At the r²SCAN+rVV10 level, 1,3-diisopropylimidazol-2-ylidene adsorbed on amorphous Si₃N₄ with 4.3 NH₂ and 4.3 NH per 100 Å² of surface (2.33 nm² cell) (remark: one patch of a glass that a learned potential made; the slab has a lower form) shows a closest C···H contact, C of the molecule to H of the surface of 2.12 Å and a net charge of the adsorbed molecule by Bader charge analysis of 0.03 e.